First-principles data

With r2SCAN, we obtain for neutral In on the Sn site (InSn) (4-fold site) in intermetallic La2Rh4InSn3 (space group P-4m2, #115) (30-atom simulation cell, with respect to the elemental phases) a formation energy E_f of 0.3 eV. With SevenNet-0 (machine-learned potential), we obtain for a neutral vacancy on the O sublattice (VO) (4-fold site) in zinc titanium oxide (ZnTiO3) (space group P-1, #2) (30-atom simulation cell, with respect to the elemental phases) a formation energy E_f of 4.7 eV. Calculations on neutral Zn on the Ti site (ZnTi) (site 2 of 3) in intermetallic Ti5MoZn4 (space group P4/mmm, #123) (40-atom simulation cell, with respect to the elemental phases) with PBEsol yield a formation energy E_f of 0.4 eV. Calculations on a neutral He interstitial in ZrWGe (space group Pnma) (24-atom cell, from the pure elements) with MS1 (remark: doubtful: it includes the strain energy of another functional's geometry) yield a formation energy E_f of 4.2 eV. Calculations on neutral Si on the Ge site (SiGe) in ordered Sn0.5Ge0.25Si0.25 (space group I-42d, #122) (32-atom simulation cell, with respect to the elemental phases) with LAK (remark: doubtful: it includes the strain energy of another functional's geometry) yield a formation energy E_f of 0.2 eV. With PBEsol, we obtain for neutral Al on the Ge site (AlGe) (site 5 of 5) in zirconium aluminum germanide (Zr4AlGe7) (space group C2, #5) (48-atom simulation cell, with respect to the elemental phases) (remark: doubtful: it relaxed to a cell whose proportions differ from the given one's by over 8%) a formation energy E_f of 0.3 eV. Calculations on the neutral P self-interstitial (P_{i}) in In2BPAs2 (space group Imm2, #44) (30-atom simulation cell, with respect to the elemental phases) with r2SCAN+SOC (remark: doubtful: it includes the strain energy of another functional's geometry) yield a formation energy E_f of -1.1 eV. With r2SCAN+rVV10, we obtain for neutral Zr on the Hf site (ZrHf) in hafnium zirconium iron germanide (Hf2ZrFe4Ge4) (space group C2/m, #12) (33-atom simulation cell, with respect to the elemental phases) (remark: doubtful: it includes the strain energy of another functional's geometry) a formation energy E_f of -0.4 eV. With HSE06, we obtain for a neutral vacancy on the Ag sublattice (VAg) (8-fold site) in iron silver fluoride (FeAg3F7) (space group Cmmm, #65) (33-atom simulation cell, with respect to the elemental phases) (remark: not the ground state; doubtful: it includes the strain energy of another functional's geometry) a formation energy E_f of 1.4 eV. With BLYP, we obtain for a neutral Ta-on-Al antisite in YTaAl (space group P4/nmm) (24-atom cell, from the pure elements) (remark: doubtful: it includes the strain energy of another functional's geometry) a formation energy E_f of 1.8 eV. With WC, we obtain for a neutral vacancy on the Hg sublattice (VHg) in ordered Cd0.25Hg0.25Zn0.5S (space group P-42m, #111) (32-atom simulation cell, with respect to the elemental phases) (remark: doubtful: it includes the strain energy of another functional's geometry) a formation energy E_f of 3.1 eV. Calculations on a neutral H interstitial (H_{i}) in NaGeP (space group P6_3mc, #186) (24-atom simulation cell, with respect to the elemental phases) with HSE06 (remark: doubtful: it includes the strain energy of another functional's geometry) yield a formation energy E_f of 1.0 eV.